Ir2Ga (space group P2/m), (111) surface | DFT-r2SCAN | γ_surf 1.84 J/m2
WTe₂ (space group P-62c) | r2SCAN+D4 | D_calc 8.93 g/cm³ | E_compound − E_competing phases 48 meV atom⁻¹ [measured: WTe2 (orthorhombic, Pmn21): density 9.43 g/cm³ (298 K)]
CePt₈ (space group R-3m) | DFT-r2SCAN | volume per atom 18.3 Å³/atom
K₇Na₈MoC₁₆ (space group Pm) | DFT-r2SCAN | volume per atom 19.2 Å³/atom